Simulation summary

* Ba3Mo2O9 (space group R-3c, #167): HSE (remark: without LO-TO splitting) highest-frequency Γ mode without LO–TO splitting 877 1/cm
* SrBiO3 (space group P21/c): r²SCAN (remark: without LO-TO splitting) highest-frequency Γ mode without LO–TO splitting 556 1/cm